Relaxed structures from a DFT study of Al(CH3)2 adsorbed on Al-terminated Al3Ta(110) precovered with 8.6 C per nm²

They can include metastable forms and reference structures, such as a clean host or a free molecule. Learned potentials proposed many of the starting structures, and made any amorphous part.

A slab (Al67C14H6Ta18), relaxed in rev-vdW-DF2 with the first 48 atoms held:
105
Lattice="10.8783 0 0 -2.7196 12.8247 0 0 0 25" pbc="T T F"
Al 1.36 2.138 6
Al 4.079 2.138 6
Al 6.799 2.138 6
Al 9.518 2.138 6
Al -1.36 6.412 6
Al 1.36 6.412 6
Al 4.079 6.412 6
Al 6.799 6.412 6
Al -1.36 10.687 6
Al 1.36 10.687 6
Al 4.079 10.687 6
Al 6.799 10.687 6
Al 0 0 7.36
Ta 2.72 0 7.36
Al 5.439 0 7.36
Ta 8.159 0 7.36
Ta 0 4.275 7.36
Al 2.72 4.275 7.36
Ta 5.439 4.275 7.36
Al 8.159 4.275 7.36
Al 0 8.55 7.36
Ta 2.72 8.55 7.36
Al 5.439 8.55 7.36
Ta 8.159 8.55 7.36
Al 1.36 2.138 8.72
Al 4.079 2.138 8.72
Al 6.799 2.138 8.72
Al 9.518 2.138 8.72
Al -1.36 6.412 8.72
Al 1.36 6.412 8.72
Al 4.079 6.412 8.72
Al 6.799 6.412 8.72
Al -1.36 10.687 8.72
Al 1.36 10.687 8.72
Al 4.079 10.687 8.72
Al 6.799 10.687 8.72
Ta 0 0 10.079
Al 2.72 0 10.079
Ta 5.439 0 10.079
Al 8.159 0 10.079
Al 0 4.275 10.079
Ta 2.72 4.275 10.079
Al 5.439 4.275 10.079
Ta 8.159 4.275 10.079
Ta 0 8.55 10.079
Al 2.72 8.55 10.079
Ta 5.439 8.55 10.079
Al 8.159 8.55 10.079
Al 4.026 2.134 11.335
Al 6.832 2.147 11.335
Al -1.344 6.432 11.338
Al 9.554 2.142 11.377
Al 1.369 6.468 11.448
Al -1.422 10.651 11.419
Al 1.397 10.722 11.395
Al 4.055 10.736 11.4
Al 6.785 10.729 11.445
Al 1.333 2.12 11.507
Al 4.048 6.4 11.538
Al 6.86 6.333 11.564
Al -0.033 8.698 12.646
Ta -0.059 4.466 12.802
Ta 8.057 8.586 12.788
Ta 2.621 8.651 12.796
Al 5.24 8.678 12.801
Ta 0.04 12.715 12.81
Ta 8.243 0.115 12.879
Ta 5.515 4.079 12.939
Al 5.511 0.42 12.976
Al 8.182 3.813 13.092
Al -2.64 12.623 13.1
C 0.649 10.486 13.338
C 6.733 2.279 13.449
C 1.345 1.581 13.625
C 4.134 7.12 13.572
C 6.971 5.444 13.657
Al 2.356 3.284 13.764
Al 8.902 6.228 13.869
Al 4.08 10.853 14.005
Al 10.3 2.199 14.062
C 1.41 5.08 14.066
C 6.648 8.707 14.234
Al 0.7 6.957 14.265
C -1.106 8.012 14.269
Al 3.289 5.609 14.425
C 4.104 0.439 14.486
C 4.123 3.811 14.456
Al 5.923 6.89 14.485
Al -1.024 10.071 14.478
Al 6.666 10.679 14.463
Al 1.673 11.297 14.839
C -1.611 11.919 14.767
C 9.189 0.804 14.856
Al 4.989 2.142 15.115
Al 2.248 0.677 15.267
Al 7.508 1.678 15.27
Al 7.731 12.639 16.016
H 6.291 9.828 16.471
C 6.711 10.84 16.606
H 5.935 11.414 17.141
H 7.56 10.66 17.291
H 0.422 1.609 17.716
C 0.047 0.574 17.781
H -1.912 12.812 18.32
H 10.022 0.606 18.418

A slab (Al67C14H6Ta18), relaxed in rev-vdW-DF2 with the first 48 atoms held:
105
Lattice="10.8783 0 0 -2.7196 12.8247 0 0 0 25" pbc="T T F"
Al 1.36 2.138 6
Al 4.079 2.138 6
Al 6.799 2.138 6
Al 9.518 2.138 6
Al -1.36 6.412 6
Al 1.36 6.412 6
Al 4.079 6.412 6
Al 6.799 6.412 6
Al -1.36 10.687 6
Al 1.36 10.687 6
Al 4.079 10.687 6
Al 6.799 10.687 6
Al 0 0 7.36
Ta 2.72 0 7.36
Al 5.439 0 7.36
Ta 8.159 0 7.36
Ta 0 4.275 7.36
Al 2.72 4.275 7.36
Ta 5.439 4.275 7.36
Al 8.159 4.275 7.36
Al 0 8.55 7.36
Ta 2.72 8.55 7.36
Al 5.439 8.55 7.36
Ta 8.159 8.55 7.36
Al 1.36 2.138 8.72
Al 4.079 2.138 8.72
Al 6.799 2.138 8.72
Al 9.518 2.138 8.72
Al -1.36 6.412 8.72
Al 1.36 6.412 8.72
Al 4.079 6.412 8.72
Al 6.799 6.412 8.72
Al -1.36 10.687 8.72
Al 1.36 10.687 8.72
Al 4.079 10.687 8.72
Al 6.799 10.687 8.72
Ta 0 0 10.079
Al 2.72 0 10.079
Ta 5.439 0 10.079
Al 8.159 0 10.079
Al 0 4.275 10.079
Ta 2.72 4.275 10.079
Al 5.439 4.275 10.079
Ta 8.159 4.275 10.079
Ta 0 8.55 10.079
Al 2.72 8.55 10.079
Ta 5.439 8.55 10.079
Al 8.159 8.55 10.079
Al 3.972 2.092 11.301
Al 6.74 2.072 11.263
Al 9.44 2.123 11.289
Al 1.267 2.157 11.388
Al -1.353 6.463 11.398
Al -1.36 10.698 11.381
Al 1.45 10.738 11.438
Al 4.107 10.718 11.431
Al 1.427 6.389 11.495
Al 4.15 6.397 11.535
Al 6.827 10.805 11.483
Al 6.82 6.29 11.573
Ta 5.399 3.936 12.653
Ta 8.059 0.226 12.808
Ta 0.011 4.353 12.796
Ta 8.06 8.54 12.827
Ta 2.493 0.086 12.881
Ta 2.77 8.49 12.852
Al -0.094 8.734 12.873
Al 8.045 3.762 12.952
Al 5.445 8.677 13.039
C 0.153 10.887 12.963
Al 5.354 0.47 13.098
Al 10.653 0.543 13.216
Al 2.686 3.75 13.203
C 6.619 2.287 13.373
C 0.964 2.501 13.481
C 1.546 5.468 13.492
C 4.178 7.269 13.666
C 7.285 7.114 14.032
C 3.745 1.234 14.103
Al 5.66 6.06 14.148
Al 3.893 10.989 14.066
Al -1.461 10.614 14.194
Al 6.567 10.799 14.154
C 9.377 4.307 14.276
C 1.301 8.468 14.259
C 4.373 4.377 14.48
Al 9.066 6.255 14.474
Al 1.407 10.421 14.559
C -1.658 12.537 14.554
Al 3.071 5.962 14.68
C 9.195 0.953 14.803
Al 10.252 2.679 14.927
Al 4.956 2.511 15.027
Al 0.615 6.784 14.955
Al 1.94 1.519 15.087
Al 7.42 1.683 15.174
Al 7.725 12.71 15.932
H 6.548 9.599 16.039
C 6.843 10.649 16.233
H 7.777 10.521 16.813
H 6.063 11.058 16.897
C 10.767 0.208 17.851
H 0.039 1.274 18.076
H -1.924 12.505 18.191
H 7.208 12.676 18.471

A slab (Al67C14H6Ta18), relaxed in rev-vdW-DF2 with the first 48 atoms held:
105
Lattice="10.8783 0 0 -2.7196 12.8247 0 0 0 25" pbc="T T F"
Al 1.36 2.138 6
Al 4.079 2.138 6
Al 6.799 2.138 6
Al 9.518 2.138 6
Al -1.36 6.412 6
Al 1.36 6.412 6
Al 4.079 6.412 6
Al 6.799 6.412 6
Al -1.36 10.687 6
Al 1.36 10.687 6
Al 4.079 10.687 6
Al 6.799 10.687 6
Al 0 0 7.36
Ta 2.72 0 7.36
Al 5.439 0 7.36
Ta 8.159 0 7.36
Ta 0 4.275 7.36
Al 2.72 4.275 7.36
Ta 5.439 4.275 7.36
Al 8.159 4.275 7.36
Al 0 8.55 7.36
Ta 2.72 8.55 7.36
Al 5.439 8.55 7.36
Ta 8.159 8.55 7.36
Al 1.36 2.138 8.72
Al 4.079 2.138 8.72
Al 6.799 2.138 8.72
Al 9.518 2.138 8.72
Al -1.36 6.412 8.72
Al 1.36 6.412 8.72
Al 4.079 6.412 8.72
Al 6.799 6.412 8.72
Al -1.36 10.687 8.72
Al 1.36 10.687 8.72
Al 4.079 10.687 8.72
Al 6.799 10.687 8.72
Ta 0 0 10.079
Al 2.72 0 10.079
Ta 5.439 0 10.079
Al 8.159 0 10.079
Al 0 4.275 10.079
Ta 2.72 4.275 10.079
Al 5.439 4.275 10.079
Ta 8.159 4.275 10.079
Ta 0 8.55 10.079
Al 2.72 8.55 10.079
Ta 5.439 8.55 10.079
Al 8.159 8.55 10.079
Al 3.973 2.092 11.3
Al 6.74 2.072 11.264
Al 9.44 2.123 11.289
Al 1.268 2.157 11.388
Al -1.353 6.462 11.399
Al -1.36 10.698 11.38
Al 1.45 10.738 11.438
Al 4.106 10.718 11.431
Al 1.427 6.389 11.494
Al 4.15 6.396 11.535
Al 6.827 10.805 11.483
Al 6.821 6.29 11.572
Ta 5.399 3.936 12.652
Ta 8.059 0.227 12.808
Ta 0.013 4.352 12.796
Ta 8.06 8.539 12.827
Ta 2.494 0.089 12.883
Ta 2.769 8.489 12.852
Al -0.095 8.734 12.873
Al 8.045 3.764 12.951
Al 5.443 8.678 13.039
C 0.151 10.888 12.964
Al 5.354 0.47 13.1
Al 10.653 0.543 13.218
Al 2.688 3.749 13.204
C 6.619 2.288 13.373
C 0.967 2.499 13.482
C 1.548 5.468 13.491
C 4.178 7.268 13.665
C 7.288 7.114 14.034
C 3.747 1.231 14.109
Al 5.661 6.06 14.148
Al 3.894 10.99 14.066
Al -1.464 10.614 14.19
Al 6.567 10.798 14.155
C 9.379 4.306 14.275
C 1.302 8.472 14.261
C 4.373 4.376 14.479
Al 9.068 6.255 14.475
Al 1.41 10.425 14.552
C -1.659 12.536 14.556
Al 3.073 5.96 14.682
C 9.195 0.954 14.802
Al 10.253 2.679 14.927
Al 4.957 2.512 15.027
Al 0.618 6.786 14.956
Al 1.94 1.517 15.091
Al 7.422 1.687 15.174
Al 7.722 12.709 15.932
H 6.547 9.599 16.038
C 6.843 10.649 16.234
H 7.777 10.519 16.813
H 6.064 11.056 16.899
C 10.755 0.209 17.853
H 0.064 1.27 18.073
H -1.962 12.473 18.21
H 7.174 12.714 18.463

A slab (Al67C14H6Ta18), relaxed in rev-vdW-DF2 with the first 48 atoms held:
105
Lattice="10.8783 0 0 -2.7196 12.8247 0 0 0 25" pbc="T T F"
Al 1.36 2.138 6
Al 4.079 2.138 6
Al 6.799 2.138 6
Al 9.518 2.138 6
Al -1.36 6.412 6
Al 1.36 6.412 6
Al 4.079 6.412 6
Al 6.799 6.412 6
Al -1.36 10.687 6
Al 1.36 10.687 6
Al 4.079 10.687 6
Al 6.799 10.687 6
Al 0 0 7.36
Ta 2.72 0 7.36
Al 5.439 0 7.36
Ta 8.159 0 7.36
Ta 0 4.275 7.36
Al 2.72 4.275 7.36
Ta 5.439 4.275 7.36
Al 8.159 4.275 7.36
Al 0 8.55 7.36
Ta 2.72 8.55 7.36
Al 5.439 8.55 7.36
Ta 8.159 8.55 7.36
Al 1.36 2.138 8.72
Al 4.079 2.138 8.72
Al 6.799 2.138 8.72
Al 9.518 2.138 8.72
Al -1.36 6.412 8.72
Al 1.36 6.412 8.72
Al 4.079 6.412 8.72
Al 6.799 6.412 8.72
Al -1.36 10.687 8.72
Al 1.36 10.687 8.72
Al 4.079 10.687 8.72
Al 6.799 10.687 8.72
Ta 0 0 10.079
Al 2.72 0 10.079
Ta 5.439 0 10.079
Al 8.159 0 10.079
Al 0 4.275 10.079
Ta 2.72 4.275 10.079
Al 5.439 4.275 10.079
Ta 8.159 4.275 10.079
Ta 0 8.55 10.079
Al 2.72 8.55 10.079
Ta 5.439 8.55 10.079
Al 8.159 8.55 10.079
Al 3.981 2.131 11.321
Al 6.781 2.167 11.345
Al -1.349 6.434 11.333
Al 9.47 2.112 11.358
Al -1.419 10.624 11.366
Al 1.413 10.748 11.387
Al 6.755 10.708 11.402
Al 4.054 10.75 11.414
Al 1.264 2.058 11.519
Al 4.087 6.445 11.495
Al 1.377 6.413 11.556
Al 6.881 6.378 11.56
Al 0.032 8.77 12.687
Ta -0.007 12.669 12.74
Ta -0.059 4.349 12.761
Ta 2.677 8.649 12.788
Ta 8.118 8.636 12.828
Al 5.287 8.763 12.796
Ta 8.155 0.116 12.88
Ta 5.509 4.202 12.928
Al 8.117 12.478 12.938
Al 5.427 0.526 13.024
Al 8.155 3.873 13.061
Al 2.556 3.739 13.233
C 0.718 10.643 13.343
C 6.653 2.376 13.455
C 4.204 7.211 13.476
C 1.456 5.505 13.557
C 1.069 2.449 13.661
C 7.013 5.51 13.663
Al 8.972 6.273 13.891
Al 3.838 10.882 14.046
Al 10.001 2.208 14.079
C 6.675 8.768 14.231
C -1.063 8.119 14.286
C 3.903 0.723 14.404
C 4.09 4.105 14.443
Al -1.032 10.297 14.431
Al 3.19 5.912 14.513
Al 5.934 6.942 14.472
Al 6.452 10.713 14.5
Al 0.805 7.25 14.567
C -1.592 12.231 14.566
C 9.012 0.782 14.93
Al 2.004 1.192 14.895
Al 1.447 11.613 15.017
Al 4.852 2.364 15.082
Al 7.34 1.705 15.283
Al 7.752 12.697 15.918
H 6.218 9.928 16.529
C 6.831 10.846 16.591
H 7.76 10.496 17.075
H 6.281 11.492 17.298
H 0.616 1.618 17.573
C 0.215 0.591 17.654
H -1.709 12.8 18.103
H 10.262 0.643 18.38

A slab (Al67C14H6Ta18), relaxed in rev-vdW-DF2 with the first 48 atoms held:
105
Lattice="10.8783 0 0 -2.7196 12.8247 0 0 0 25" pbc="T T F"
Al 1.36 2.138 6
Al 4.079 2.138 6
Al 6.799 2.138 6
Al 9.518 2.138 6
Al -1.36 6.412 6
Al 1.36 6.412 6
Al 4.079 6.412 6
Al 6.799 6.412 6
Al -1.36 10.687 6
Al 1.36 10.687 6
Al 4.079 10.687 6
Al 6.799 10.687 6
Al 0 0 7.36
Ta 2.72 0 7.36
Al 5.439 0 7.36
Ta 8.159 0 7.36
Ta 0 4.275 7.36
Al 2.72 4.275 7.36
Ta 5.439 4.275 7.36
Al 8.159 4.275 7.36
Al 0 8.55 7.36
Ta 2.72 8.55 7.36
Al 5.439 8.55 7.36
Ta 8.159 8.55 7.36
Al 1.36 2.138 8.72
Al 4.079 2.138 8.72
Al 6.799 2.138 8.72
Al 9.518 2.138 8.72
Al -1.36 6.412 8.72
Al 1.36 6.412 8.72
Al 4.079 6.412 8.72
Al 6.799 6.412 8.72
Al -1.36 10.687 8.72
Al 1.36 10.687 8.72
Al 4.079 10.687 8.72
Al 6.799 10.687 8.72
Ta 0 0 10.079
Al 2.72 0 10.079
Ta 5.439 0 10.079
Al 8.159 0 10.079
Al 0 4.275 10.079
Ta 2.72 4.275 10.079
Al 5.439 4.275 10.079
Ta 8.159 4.275 10.079
Ta 0 8.55 10.079
Al 2.72 8.55 10.079
Ta 5.439 8.55 10.079
Al 8.159 8.55 10.079
Al 4.004 2.14 11.293
Al 6.764 2.096 11.286
Al 9.492 2.058 11.298
Al 1.288 2.165 11.303
Al 1.422 6.401 11.384
Al 4.071 10.706 11.396
Al 6.785 10.735 11.441
Al 4.1 6.39 11.529
Al 6.892 6.358 11.543
Al -1.466 10.734 11.471
Al 1.374 10.753 11.488
Al -1.271 6.452 11.563
Ta 2.536 0.241 12.74
Ta 8.138 8.536 12.746
Ta 8.04 0.132 12.839
Al 8.185 3.773 12.802
Al 5.424 8.633 12.844
Ta 5.5 4.039 12.873
Ta 2.728 8.595 12.91
Al -0.046 8.958 12.899
Ta 0.141 4.093 12.953
C -0.026 10.982 13.007
Al 5.357 0.456 13.064
Al 10.712 0.287 13.164
C 1.134 2.03 13.401
C 6.647 2.201 13.383
C 7.042 5.309 13.429
Al 2.704 3.277 13.503
C 4.302 7.06 13.559
C -1.146 7.301 13.682
C 1.587 5.008 14.018
Al 0.783 6.787 13.986
Al 4.001 10.86 14.01
Al 6.816 10.524 14.14
C 9.414 3.799 14.445
Al 8.739 5.751 14.442
Al 6.117 6.741 14.444
C 2.288 9.895 14.366
Al -1.481 11.128 14.437
Al 3.419 5.6 14.474
C 4.028 0.564 14.633
C 4.285 3.853 14.558
C 9.298 0.791 14.706
Al 1.1 11.385 14.813
Al -0.174 2.204 15.039
Al 7.964 2.309 14.983
Al 5.22 2.199 15.118
Al 2.168 0.763 15.462
Al 5.663 12.265 15.784
H 7.208 9.551 16.066
C 6.739 10.508 16.362
H 5.889 10.194 16.991
H 7.497 11.009 16.99
H 6.467 0.417 17.272
C 4.502 12.452 17.373
H 3.985 11.503 17.585
H 5.124 12.697 18.252

A slab (Al66C12Ta18), relaxed in rev-vdW-DF2 with the first 48 atoms held:
96
Lattice="10.8783 0 0 -2.7196 12.8247 0 0 0 25" pbc="T T F"
Al 1.36 2.138 6
Al 4.079 2.138 6
Al 6.799 2.138 6
Al 9.518 2.138 6
Al -1.36 6.412 6
Al 1.36 6.412 6
Al 4.079 6.412 6
Al 6.799 6.412 6
Al -1.36 10.687 6
Al 1.36 10.687 6
Al 4.079 10.687 6
Al 6.799 10.687 6
Al 0 0 7.36
Ta 2.72 0 7.36
Al 5.439 0 7.36
Ta 8.159 0 7.36
Ta 0 4.275 7.36
Al 2.72 4.275 7.36
Ta 5.439 4.275 7.36
Al 8.159 4.275 7.36
Al 0 8.55 7.36
Ta 2.72 8.55 7.36
Al 5.439 8.55 7.36
Ta 8.159 8.55 7.36
Al 1.36 2.138 8.72
Al 4.079 2.138 8.72
Al 6.799 2.138 8.72
Al 9.518 2.138 8.72
Al -1.36 6.412 8.72
Al 1.36 6.412 8.72
Al 4.079 6.412 8.72
Al 6.799 6.412 8.72
Al -1.36 10.687 8.72
Al 1.36 10.687 8.72
Al 4.079 10.687 8.72
Al 6.799 10.687 8.72
Ta 0 0 10.079
Al 2.72 0 10.079
Ta 5.439 0 10.079
Al 8.159 0 10.079
Al 0 4.275 10.079
Ta 2.72 4.275 10.079
Al 5.439 4.275 10.079
Ta 8.159 4.275 10.079
Ta 0 8.55 10.079
Al 2.72 8.55 10.079
Ta 5.439 8.55 10.079
Al 8.159 8.55 10.079
Al 3.95 2.082 11.312
Al 6.725 2.092 11.27
Al 9.434 2.123 11.284
Al 1.244 2.154 11.409
Al -1.361 6.472 11.403
Al -1.362 10.681 11.382
Al 1.448 10.722 11.412
Al 6.826 10.795 11.45
Al 1.42 6.4 11.492
Al 4.14 6.411 11.515
Al 4.1 10.697 11.463
Al 6.814 6.283 11.604
Ta 5.339 3.968 12.644
Ta 8.072 0.253 12.832
Ta -0.014 4.385 12.807
Ta 8.055 8.559 12.821
Ta 2.507 0.036 12.873
Ta 2.768 8.494 12.853
Al -0.096 8.739 12.895
Al 8.021 3.784 12.963
Al 5.45 8.646 13.014
C 0.192 10.856 12.972
Al 5.361 0.473 13.1
Al 2.652 3.749 13.232
Al 10.663 0.565 13.357
C 6.529 2.353 13.369
C 0.929 2.54 13.487
C 1.525 5.495 13.494
C 4.168 7.297 13.69
C 3.718 1.315 14.023
C 7.255 7.109 13.991
Al 6.594 10.78 14.07
Al 5.63 6.07 14.178
Al -1.497 10.641 14.215
Al 3.955 10.992 14.163
C 9.362 4.325 14.296
C 1.309 8.466 14.282
C 9.085 1.193 14.422
C 4.337 4.416 14.494
Al 9.04 6.279 14.462
C -1.558 12.548 14.461
Al 1.445 10.415 14.556
Al 3.042 5.996 14.676
Al 4.904 2.551 15.003
Al 10.272 2.705 14.991
Al 0.585 6.793 14.966
Al 1.869 1.486 15.082
Al 7.392 1.851 15.136
